Ga2 S2 Te2 Zn1 (P1) by LDA (remark: doubtful) -> electron effective mass 0.15 m0
B1 Ga3 P4 (Cm) by GGA-PBEsol -> electron effective mass 0.36 m0
TlPbTeBr (R3m) by rSCAN (remark: doubtful) -> electron effective mass 0.23 m0
Au1 Cl3 Rb4 (Pm-3m) by EV93 -> electron effective mass 0.71 m0
H2 O2 S1 Se1 Y2 (Pm) by GGA-PBEsol -> electron effective mass 1.52 m0
Cd3 Te5 Zn2 (Imm2) by HSE06 -> electron effective mass 0.10 m0
Ge2 Mg2 O8 Sn1 (C2/m) by r²SCAN -> electron effective mass 0.33 m0
Cu3In2ScO6 (C2/m) by r²SCAN -> electron effective mass 0.62 m0
LaIrH6 (R-3m) by vdW-DF-cx -> electron effective mass 0.59 m0
Ba2 Cl2 Mg1 Se2 (I4/mmm) by r²SCAN -> electron effective mass 0.52 m0
H4 Te1 Y2 (R-3m) by optB86b-vdW+SOC (remark: doubtful) -> electron effective mass 0.60 m0
Hg1 Mg1 Se1 Te1 (Cm) by HISS -> electron effective mass 0.11 m0